Simulation summary

Crystal & Space group & Case & Functional & Remark & Result \\
\hline
Au/In$_{2}$AsP (001) interface & - & - & r²SCAN with HSE06 band edges & this method failed a lab check: a barrier's change between two contacts on one III–V crystal; this method failed a lab check: a barrier's change between two nitrides or other such compounds on Si or Ge & n-type Schottky barrier height 0.0708 eV; p-type Schottky barrier height 0.680 eV \\
CaCrO$_{4}$ (100) covered by MgCl$_{2}$ (0001) & - & - & r²SCAN+rVV10 with HSE06 band edges & - & ΔE$_{v}$ (film relative to the substrate) -0.477 eV; ΔE$_{c}$ (film relative to the substrate) 2.96 eV \\
V5B6 & Amm2 & - & r²SCAN & - & density 5.60 g/cm^3; E$_{hull}$ (compound itself excluded from the hull) 3 meV/atom; E$_{coh}$ 6.39 eV atom⁻¹; DOS at the Fermi level 0.33 per eV per atom \\
rhombohedral LaAlO$_{3}$ & - & - & r²SCAN & - & reaction exothermicity with solid nickel 0.00 eV per Ni atom; mass of Ni taken up in step 1 relative to initial sample mass 0.0 % \\
film of Ag$_{2}$F (10$\bar{1}$0) on rhombohedral Al$_{2}$O$_{3}$ (11$\bar{2}$3) & - & - & r²SCAN+rVV10 with HSE06 band edges & this method failed a lab check: a barrier's change between two metals on one substrate & n-type Schottky barrier height 5.64 eV; p-type Schottky barrier height 2.55 eV \\
Ibam SiSe2(110) on I4/mmm Bi2O2Se(103) & - & - & r²SCAN+rVV10 & - & work of separation per unit area 0.240 J/m²; shortest distance across the interface 2.70 Å; potential step due to the interface dipole -0.0723 eV \\
Ta$_{5}$CoSi$_{2}$ & I4/mcm & - & r²SCAN & - & total magnetic moment per atom 0.00 μ_B/atom \\
Ba3Au on amorphous Al2O3 & - & - & r²SCAN with HSE06 band edges & a learned potential made the glass; doubtful & p-type Schottky barrier height 5.13 eV \\
ZrSiS (001)/Zn$_{2}$SnO$_{4}$ (100) [spinel (110)] stack & - & - & r²SCAN+rVV10 & this method failed a lab check: work of separation & work of separation per unit area 0.763 J/m² \\
Ta$_{2}$Nb$_{4}$SnC$_{2}$P$_{3}$ & P$\bar{6}$m2 & partner: Cu(111) & r²SCAN & - & work of adhesion at the interface with Cu(111) calculated with the r2SCAN functional 3.78 J/m²; r2SCAN wetting ratio with Cu(111) 1.20 \\
film of Nb$_{6}$C$_{5}$ (021) on RbF (100) & - & - & r²SCAN+rVV10 with HSE06 band edges & this method failed a lab check: a barrier's change between two metals on one substrate & n-type Schottky barrier height 1.36 eV; p-type Schottky barrier height 6.38 eV \\
Fm-3m CaSe(100) on Pnma MoO3(100) & - & - & r²SCAN+rVV10 with HSE06 band edges & - & ΔE$_{v}$ (film relative to the substrate) 2.81 eV; ΔE$_{c}$ (film relative to the substrate) 2.45 eV \\
I4/mmm In(110) on I-42d CaGeN2(110) & - & - & r²SCAN+rVV10 & - & shortest distance across the interface 2.16 Å; potential step due to the interface dipole 0.496 eV \\
SrN$_{2}$O$_{6}$ (111) covered by MgI$_{2}$ (0001) & - & - & r²SCAN+rVV10 with HSE06 band edges & - & ΔE$_{v}$ (film relative to the substrate) 3.19 eV; ΔE$_{c}$ (film relative to the substrate) 1.55 eV \\
Ba3TiO4(O2) & R3c & - & r²SCAN & - & enthalpy of formation -2.86 eV atom⁻¹ \\
rhombohedral BaCN$_{2}$ & - & - & r²SCAN & - & volume per atom 20.1 Å³/atom \\
As$_{2}$O$_{5}$ (100) covered by RbNdO$_{2}$ (10$\bar{1}$4) & - & - & r²SCAN+rVV10 with HSE06 band edges & 4f levels left out & ΔE$_{v}$ (film relative to the substrate) 1.93 eV; ΔE$_{c}$ (film relative to the substrate) 2.93 eV \\
Ti$_{6}$AgIn & P4/mmm & - & r²SCAN & - & density 5.99 g/cm^3; E$_{coh}$ 4.22 eV atom⁻¹; DOS at the Fermi level 0.434 per eV per atom \\
Cmce Ga(001) on P42/nmc ZrO2(001), fit 3 & - & - & r²SCAN+rVV10 & this method failed a lab check: work of separation & work of separation per unit area 0.685 J/m² \\
TaAl & R$\bar{3}$m & - & r²SCAN & - & incompressibility 175 GPa \\
Ta$_{3}$CN$_{2}$ & P$\bar{6}$2m & - & r²SCAN & - & calculated VBM–CBM gap 0.00 eV \\
GaSb/In$_{0.5625}$Al$_{0.4375}$P heterostructure, (110) orientation, at the in-plane lattice constant of InAs$_{0.03}$P$_{0.97}$ & - & - & HSE06 + SOC & - & ΔE$_{c}$ (second layer relative to the first layer) -0.0594 eV; ΔE$_{v}$ (first layer relative to the second layer) 1.45 eV; calculated band gap of the first layer 0.400 eV; calculated band gap of the second layer 1.79 eV \\
BiIn$_{4}$Sb$_{3}$O$_{16}$ & P$\bar{1}$ & - & HSE06 & - & bandgap calculated with spin–orbit coupling (SOC) 2.11 eV \\
HfO$_{2}$ (010) (Pbca) covered by GaP (110) & - & - & r²SCAN+rVV10 with HSE06 band edges & - & ΔE$_{v}$ (film relative to the substrate) 3.49 eV; ΔE$_{c}$ (film relative to the substrate) -0.309 eV \\
Ti$_{2}$C (100)/MgO (100) stack & - & - & r²SCAN+rVV10 & this method failed a lab check: work of separation & work of separation per unit area 2.35 J/m² \\
Tl$_{3}$Sr$_{2}$YO$_{8}$ & P2$_{1}$/m & - & r²SCAN & - & density 8.18 g/cm^3; E$_{hull}$ (compound itself excluded from the hull) 0 meV/atom; E$_{coh}$ 4.64 eV atom⁻¹ \\
TiAl (101) on top of MgF$_{2}$ (101) (rutile structure) & - & - & r²SCAN+rVV10 with HSE06 band edges & - & n-type Schottky barrier height 2.75 eV \\
film of LaCuO$_{3}$ (01$\bar{1}$2) on MoO$_{3}$ (100) & - & - & r²SCAN+rVV10 with HSE06 band edges & this method failed a lab check: a barrier's change between two metals on one substrate & n-type Schottky barrier height 0.289 eV; p-type Schottky barrier height 2.91 eV \\
Ti (10$\bar{1}$0)/NaI (100) stack & - & - & r²SCAN+rVV10 & this method failed a lab check: work of separation & work of separation per unit area 0.893 J/m² \\
PbHf$_{0.25}$Ge$_{0.75}$O$_{3}$/NaSbO$_{3}$ heterostructure, (001) orientation, at the in-plane lattice constant of SrTiO$_{3}$ & - & - & a dielectric-dependent hybrid + SOC & - & ΔE$_{v}$ (first layer relative to the second layer) 1.50 eV; calculated band gap of the first layer 3.11 eV; calculated band gap of the second layer 3.31 eV \\
PbHfO$_{4}$ & P2/c & - & r²SCAN & - & calculated minimum direct band gap 2.24 eV \\
Ni$_{3}$Se$_{2}$ (10$\bar{1}$1)/rhombohedral CuAlO$_{2}$ (01$\bar{1}$2) stack & - & - & r²SCAN+rVV10 & - & shortest distance across the interface 2.16 Å; potential step due to the interface dipole 0.390 eV \\